Calculated properties

rev-vdW-DF2 gives 1,3-cyclohexadiene on the Ir(111) surface with 5.8 CO/nm² preadsorbed (1.03 nm² cell, chd: 1,3-cyclohexadiene) (remark: the layer rearranges into a higher form than its reference, and a lower one may exist) a net atoms-in-molecules (AIM) charge of the adsorbate of -0.02 e, a work-function difference between the surface with and without the adsorbate of -0.72 eV and a wavenumber of the stiffest harmonic adsorbate mode of 3031 cm-1. r2SCAN predicts that an O atom (bonded to 2 Ga and 1 Zn; 3.57 Å from the defect) at an O vacancy holding one H (charge -1; as H on metal; the missing O was bonded to 2 Ga and 1 Zn; nearest metals Ga at 1.4 Å, Zn at 1.8 Å, Ga at 2.2 Å, Ga at 3.1 Å and Ga at 3.2 Å) in Ga-Zn-O in the amorphous phase (Ga:Zn at. ratio 2:1) (remark: not checked against measurements; a learned potential made the glass; metals trap two of the electrons; without the cell's charged background, about 0.2 eV higher per unit of positive charge; with the core hole its sign may differ) has an O 1s BE shift (initial state only) vs. mean O BE of the defect-free film of -0.25 eV and a ΔE<sub>B</sub>(O 1s, initial state) with respect to the same site in the defect-free cell of 0.07 eV. RPBE on r²SCAN geometries predicts that the Si knock-on in silica (SiO<sub>2</sub>) (low-quartz structure, struck atom bound to 4 O, 0 K box of 180 atoms, launched with 46.9 eV of kinetic energy ca. 3° off the [0001] direction and 42° off a direct hit on a bonded atom, O lying 4.3 Å ahead at a lateral offset of 0.9 Å, one simulation) (remark: not checked against measurements) has a stored energy of the relaxed damage of 16.88 eV. HSE06-D3(BJ)//r²SCAN+rVV10 with a ωB97M-V cluster correction gives the etch step (*Ge)GeI3 → *GeI + GeI2(g) (GeI2 leaving; once the site has reacted with 2 HI) on Ge(111), with one H on each top Ge atom (1.25 nm² cell) (remark: r2SCAN+rVV10 missed its lab check on barriers; the saddle may be that of another motion) an activation energy of 0.64 eV, a reverse activation barrier relative to an intermediate of 0.53 eV and an overall energy barrier, desorption included (largest energy rise from any state to any later state) of 0.84 eV. r²SCAN with a full core hole gives an O atom (neighbours Ga at 1.84 Å (which has 5 O), Ga at 2.09 Å (6 O), In at 2.20 Å (5 O), Ga at 2.25 Å (4 O); 2.43 Å from the defect) at an O vacancy (charge 0; the missing O was bonded to 3 Ga; nearest metals Ga at 1.5 Å, Ga at 1.7 Å, Ga at 2.3 Å, Ga at 3.1 Å and Zn at 3.1 Å) in amorphous InGaZnO_x (In/Ga/Zn molar ratio 1/4/1) (broadening = 1 eV, energy calibrated to expt. ZnO peak) (remark: such values missed their lab check; a learned potential made the glass) an O K-edge absorption threshold (taken at a cross-section of 0.25 Mb) of 531.82 eV, an O K-edge XAS intensity-weighted average energy (IWAE, 528–548 eV) of 538.73 eV, a position of the 1st of 4 absorption peaks at the O K edge of 533.4 eV, a position of the 2nd of 4 oxygen K-edge absorption peaks of 535.4 eV, an energy position of peak 3 of 4 in the O K-edge absorption spectrum of 539.6 eV and a 4th peak energy in O K-XANES (of 4 peaks) of 545.3 eV. DD-r²SCAN + one-dimensional multiphonon theory with HSE06 coupling gives Si incorporated on the Hf sublattice (Si<sub>Hf</sub>) in ferroelectric orthorhombic hafnium oxide (spin-polarized, total moment 1 μB at charge state +1 and 0 μB at charge state 0) (remark: from an extrapolated curve; near or past the s-wave limit, so it only shows fast capture; such values missed their lab check badly, and real capture can be far faster) a σ<sub>p</sub>(T = 300 K) for direct multiphonon capture of a hole at a defect of charge 0 of 2.4e-14 cm². HSE06 predicts that a W interstitial defect (W<sub>i</sub>) in α-alumina (spin-polarized, total moment 0 μB at charge state +4 and 1 μB at charge state +3) (remark: the same atoms are lower as another defect; one charge is never the lowest (negative U); the spin is unsure; it has rearranged away from the named sites) has a transition level (4+/3+) above E<sub>v</sub> of 3.13 eV and a transition level (4+/3+) below E<sub>c</sub> of 4.99 eV. RPBE//rev-vdW-DF2 gives the reaction Al(Me-amd)I* → Al(Me-amd)* + I* on Al/Cu-terminated η2-CuAl(001) (axes b < c < a) (Me-amd: N,N'-dimethylacetamidinate) (remark: this method puts whole depositions too far uphill) a ΔE<sub>r</sub> (each adsorbed species calculated separately) of 0.77 eV. optB88-vdW//rev-vdW-DF2 gives the reaction SiH3Cl* → SiH2Cl* + H* on Ni-terminated δ-Ni2Si(100) (axes b < a < c) precovered with 5.7 CO per nm² (1.05 nm² cell) (remark: the same calculation in rev-vdW-DF2 missed its lab check on clean surfaces' barriers; the layer rearranges into a higher form than its reference, and a lower one may exist; it may split as it lands) a barrier height from the adsorbed reactant to the transition state of 0.05 eV. r²SCAN on HSE06 geometries predicts that Nb on Zr's site next to interstitial O in monoclinic ZrO2 (space group P21/c) (charge 0, spin 1/2, about C1 symmetry, nucleus: O with 3 Zr at 2.04 to 2.18 Å, 2.56 Å from the atom with the most spin) (remark: this charge is never the stable one; in a test radical the isotropic part was over 25% off the all-electron value) has a ¹⁷O A<sub>iso</sub> of -9.05 MHz and a ¹⁷O anisotropic hfi parameter (A∥ − a)/2 of -5.98 MHz. r2SCAN gives Sb on Y's site in cubic Y2O3 (space group Ia-3) (on the Y site with 6 O neighbours at a mean 2.28 Å, net spin 0 μB at charge +2 and 1 μB at charge +1) (remark: one charge is never the lowest (negative U); the host also self-traps holes; such barriers missed their lab check, and real ones can be far lower) a classical hole-capture energy barrier from the crossing of the configuration-coordinate curves, initial charge +1 of 0.30 eV and a non-radiative hole-capture barrier by Marcus theory, starting from charge state +1 of 0.42 eV. DD-RSH-CAM gives C incorporated on the Se sublattice (C<sub>Se</sub>) in Zn<sub>4</sub>SeS<sub>3</sub> (space group P-43m) (ordered phase of the alloy) a nearest-neighbor C-Zn distance (charge state 0) of 2.11 angstrom, an off-center distance of the C dopant, charge state 0 of 0.02 angstrom, a nearest-neighbor C-Zn distance (charge state -1) of 2.01 angstrom, an off-center distance of the C dopant, charge state -1 of 0.02 angstrom, a nearest-neighbor C-Zn distance (charge state -2) of 1.95 angstrom and an off-center distance of the C dopant, charge state -2 of 0.01 angstrom. r²SCAN+rVV10 gives a surface Ru atom (bonded to 9 Ru, and to Cl and W of the adsorbate; 0.1 Å above the adsorbate-free surface's top heavy atom; one of 2 alike) beside reacted WCl6 (split into Cl4W (on Ru) and 2 × Cl (on Ru)) on adsorbate-free Ru(0001) (θ = 0.99 nm⁻²) (remark: other products may be lower) a smallest bond length d(Ru–Ru) of 2.59 angstrom, a longest Ru-Ru bond distance of 2.81 angstrom, a Ru–Cl bond length to the adsorbate of 2.41 angstrom and a Ru–W bond length to the adsorbate of 2.74 angstrom. TASK predicts that Ga on As's site near the interface of Al2O3 on cation-terminated In0.5Ga0.5As(001) (0.7 Å into the In0.5Ga0.5As from interface 2, the lower cation-terminated (001) face of In0.5Ga0.5As against Al2O3, at a site bonded to 2 Ga + 2 In) (remark: one site in one model; includes a wider rearrangement of the stack; the defect moves or rebonds away from this site; not converged with the cell's size; its depth differs with its charge; the same calculation in HSE06 missed its lab check) has a Hubbard U of the defect level, U_eff, with q = 0 as the middle charge state of 0.65 eV. r²SCAN+rVV10 on rev-vdW-DF2 geometries gives one Cs atom on free-standing monolayer 1H-TaS2 with O in place of one S of the upper face (remark: not checked against measurements; noisy, as this method makes the sheet falsely magnetic) an E<sub>a</sub> for penetration of the sheet from above, from the landing site of 9.26 eV and a ΔE‡ for upward passage through the sheet, relative to the landing site on the lower face of 8.91 eV. r2SCAN predicts that a Zn atom (bonded to 4 O; 3.43 Å from the defect) at an O vacancy with one H 2.5 Å away (charge -1; as H on metal; the missing O was bonded to 2 Ga and 1 Zn; the metals nearest to the vacant site are Ga at 1.4 Å, Zn at 1.6 Å, Ga at 2.9 Å, Ga at 3.4 Å and Zn at 3.4 Å) in amorphous In-Ga-Zn oxide (In:Ga:Zn = 2:3:1) (remark: such values missed their lab check; a learned potential made the glass; metals trap two of the electrons, and in HSE06 such forms are almost never as stable as charge +1; the sign means little, as η is near 1) has a ⁶⁷Zn NQCC (C_Q) of 21.1 MHz and an asymmetry parameter of the nuclear quadrupole interaction of 0.95. r2SCAN gives an In atom (with a share of the trapped electrons; neighbours O at 2.16, 2.16, 2.26, 2.37 and 2.58 Å; nearest metal In at 2.86 Å; 3.84 Å from the defect) at interstitial H (charge -1; as a hydroxyl; nearest metals In at 2.4 Å, In at 2.5 Å, In at 2.7 Å, In at 2.9 Å and In at 2.9 Å) in amorphous In<sub>2</sub>O<sub>3</sub> (remark: not checked against measurements; a learned potential made the glass; it may ionize in a larger cell; metals trap two of the electrons, and in HSE06 such forms are almost never as stable as charge +1; includes a lasting rearrangement of the glass; without the cell's charged background, about 0.2 eV higher per unit of positive charge; with the core hole its sign may differ) an In 1s BE shift (initial state only) vs. mean In BE of the defect-free film of 0.49 eV and a ΔE<sub>B</sub>(In 1s, initial state) with respect to the same site in the defect-free cell of 0.21 eV. r²SCAN ΔSCF on r²SCAN+rVV10 geometries predicts that an F atom (in F3S, which has no bond to the surface; bonded to S; F-S 1.53 Å) of reacted SF6 (split into F3S (with no bond to the surface) and 3 × F (on Ga)) on clean GaAs(110) (θ = 0.74 nm⁻²) (remark: not checked against measurements; other products may be lower; less sure, as electrons probably drifted into a level that the hole pulls down; a charge-transfer final state, so the main line may lie higher) has a ΔBE(F 1s) vs. F bonded to S in SF<sub>6</sub>(g) of -1.47 eV and a final-state contribution to the F 1s core-level shift relative to F bonded to S in gas-phase SF<sub>6</sub> of -2.80 eV. r2SCAN predicts that decohesion between adjacent (100) planes in lead (Pb) (space group Fm-3m) (bulk interplanar distance at the cut d = 2.50 Å) has a rigid decohesion energy at an opening of 0.15 Å of 0.016 J m⁻², a rigid decohesion energy at an opening of 0.3 Å of 0.055 J m⁻², a rigid decohesion energy at an opening of 0.45 Å of 0.110 J m⁻², a rigid decohesion energy at an opening of 0.6 Å of 0.173 J m⁻², a rigid decohesion energy at an opening of 0.72 Å of 0.225 J m⁻² and a rigid decohesion energy at an opening of 0.8 Å of 0.261 J m⁻². r²SCAN on HSE06 geometries predicts that As on N's site next to Sc on Ga's site in wurtzite GaN (space group P63mc) (charge +2, spin 1, about Cs symmetry, nucleus: Ga with 3 N at 1.89 to 1.91 Å and 1 As at 2.39 Å, 2.39 Å from the atom with the most spin) (remark: the isotropic part lacks core polarization; in a test radical the isotropic part was over 25% off the all-electron value) has an A<sub>iso</sub>(⁶⁹Ga) of -60.7 MHz and a ⁶⁹Ga anisotropic hyperfine parameter b (A∥ = a + 2b) of 11.3 MHz. r²SCAN ΔSCF on r²SCAN+rVV10 geometries gives a C atom (in C4H10NSi; bonded to 3 H and C; one of 2 alike) of reacted SiH3(NEt2) (split into C4H10NSi (on Rh) and 3 × H (on Rh)) on adsorbate-free Rh(111) (θ = 1.01 nm⁻²) (remark: its lab check passed, but had no case like this; other products may be lower; the hole is probably overscreened in this small cell; a charge-transfer final state, so the main line may lie higher) a C 1s core-level binding energy relative to E<sub>F</sub> (calibrated against one experimental peak) of 284.62 eV. optB88-vdW//rev-vdW-DF2 predicts that the Al(CH<sub>3</sub>)<sub>2</sub> adsorbate on the aluminum-terminated (110) face of Al<sub>3</sub>Ti already covered by 17.1 additional aluminum atoms per square nanometer (supercell area of 1.4 nm²) (remark: the same calculation in rev-vdW-DF2 missed its lab check on clean surfaces; an adsorbed state may be short-lived) has a change in adsorption energy relative to the clean surface (positive = weaker binding) of 0.29 eV. HSE06-D3(BJ)//r²SCAN+rVV10 gives the etch step (*N)SiF3 + SF4(g) → *N(SF3) + SiF4(g) (SF4 breaking the last Si-N back bond; once the site has reacted with 2 HF; the site also has a dative bond) on β-Si<sub>3</sub>N<sub>4</sub>(0001) surface with 6.0 NH<sub>2</sub> groups and 6.0 NH groups per nm² (cell area 1.50 nm²) (remark: not checked against measurements; a better way to the gas may need less; other bonds change too; the reference surface relaxed to a lower form) an energy required to desorb the volatile reaction product of 0.31 eV. rev-vdW-DF2 predicts that AbC/CbA-stacked SnSSe over PtSe<sub>2</sub> (Se, Sn and S planes from the bottom up) (registry given bottom first, anions in caps, strained to a shared lattice constant a) (remark: not checked against measurements) has an out-of-plane potential difference (top minus bottom, in vacuum) of -295.0 mV.